Computed values

| formula | space group | functional | phonon MFP at 50% of cumulative κ_L at 300 K from the Boltzmann transport equation with r2SCAN [nm] | four-phonon contribution to the total scattering rate of heat-carrying phonons at 300 K (BTE, r2SCAN) [%] |
|---|---|---|---|---|
| In4TeSe2 | Pnnm | r2SCAN+rVV10 | 18.3 | 14.6 |